crystal  system  theory  remark  result
melt-quenched amorphous InGaZnO$_4$ (quench rate 270 K/ps)  Ga atom (bonded to 4 O; 2.78 Å from the defect) at an O vacancy (charge +2; the missing O was bonded to 3 In and 1 Ga; nearest metals In at 2.0 Å, In at 2.2 Å, Ga at 2.8 Å, In at 2.8 Å and In at 3.5 Å)  HSE06 on r2SCAN geometries  such values missed their lab check; a learned potential made the glass; the structure isn't a minimum in HSE06; includes a lasting rearrangement of the glass  quadrupole coupling C_Q of ⁷¹Ga 22.0 MHz
amorphous InGaZnO_x (In/Ga/Zn molar ratio 2/1/1)  Ga atom (bonded to 4 O; 2.84 Å from the defect) at an O vacancy (charge 0; the missing O was bonded to 2 In and 1 Ga; nearest metals In at 1.6 Å, In at 1.8 Å, In at 2.7 Å, Ga at 2.8 Å and Ga at 3.4 Å)  r²SCAN  such values missed their lab check; a learned potential made the glass  quadrupole coupling C_Q of ⁷¹Ga 31.3 MHz; field-gradient asymmetry η 0.33
amorphous Ga$_2$O$_3$  Ga atom (bonded to 5 O; to 4 O without the defect; 3.36 Å from the defect) at an O vacancy (charge +2; the missing O was bonded to 3 Ga; nearest metals Ga at 2.0 Å, Ga at 2.1 Å, Ga at 2.7 Å, Ga at 3.0 Å and Ga at 3.0 Å)  LAK on r2SCAN geometries  such values missed their lab check; a learned potential made the glass  quadrupole coupling C_Q of ⁷¹Ga 9.6 MHz
amorphous InGaZnO_x (In/Ga/Zn molar ratio 1/1/4)  Ga atom (bonded to 4 O; 3.79 Å from the defect) at an O vacancy (charge +2; the missing O was bonded to 1 In, 1 Ga and 2 Zn; nearest metals Ga at 2.0 Å, Zn at 2.1 Å, Zn at 2.6 Å, In at 2.7 Å and Zn at 3.2 Å)  HSE06 on r2SCAN geometries  such values missed their lab check; a learned potential made the glass; includes a lasting rearrangement of the glass  quadrupole coupling C_Q of ⁷¹Ga 22.0 MHz
amorphous InGaZnO_x (In/Ga/Zn molar ratio 1/3/2)  Ga atom (bonded to 4 O; 3.35 Å from the defect) at an O vacancy (charge +2; the missing O was bonded to 1 Ga and 2 Zn; nearest metals Zn at 2.4 Å, Zn at 2.6 Å, Ga at 2.8 Å, Ga at 3.4 Å and Ga at 3.4 Å)  LAK on r2SCAN geometries  such values missed their lab check; a learned potential made the glass  quadrupole coupling C_Q of ⁷¹Ga 9.7 MHz
amorphous InGaZnO_x (In/Ga/Zn molar ratio 1/2/1)  Ga atom (bonded to 4 O at 1.83 to 1.91 Å), defect-free, quenched sample 4  r2SCAN with semicore states  such values missed their lab check; a learned potential made the glass  quadrupole coupling C_Q of ⁷¹Ga -19.3 MHz
amorphous InGaZnO_x (In/Ga/Zn molar ratio 1/1/2)  Ga atom (bonded to 4 O at 1.78 to 1.95 Å), defect-free, quenched sample 6  r²SCAN  such values missed their lab check; a learned potential made the glass  quadrupole coupling C_Q of ⁷¹Ga 24.5 MHz; field-gradient asymmetry η 0.76